DFT results

1. SiCl4 adsorbed on α-cristobalite SiO2(101) with 2.4 OSiMe3 and 2.4 OH per nm², coverage 0.61 per nm², intact: r2SCAN+rVV10 (remark: distant slab atoms move, so it may depend on the cell's size; one of several forms of this termination) smallest interatomic distance between non-bonded adsorbate Cl and surface O atoms 3.09 angstrom, largest-magnitude change in Si-Cl bond length on adsorption (signed) 0.006 angstrom